DFT results

At the r2SCAN+rVV10 level, the short-circuited Mo(110)/Pca2_1-Hf0.5Zr0.5O2(001)/Mo(110) heterostructure (8 cation planes thick, ordered alloy, bcc Mo strained to fit the film, abrupt single-domain model, polarization counted from cubic fluorite, polarized from bottom to top, with one O vacancy between cation planes 3 and 4 from the bottom, on a site that is fourfold in the bulk, one per 79 Å², neutral cell, planes counted from the interface that the polarization points away from) (remark: not checked against measurements) shows a cation ⟨q_Bader⟩ in cation layer 1 of 2.45 e, a cation ⟨q_Bader⟩ in cation layer 2 of 2.67 e, a cation ⟨q_Bader⟩ in cation layer 3 of 2.54 e, a cation ⟨q_Bader⟩ in cation layer 4 of 2.59 e, a cation ⟨q_Bader⟩ in cation layer 5 of 2.67 e and a cation ⟨q_Bader⟩ in cation layer 6 of 2.67 e.